First-principles data

- HgB2TiO6 [R-3]: MACE-MPA-0 (machine-learned potential) lowest zone-center optical phonon frequency (negative if imaginary) 92.66 cm^-1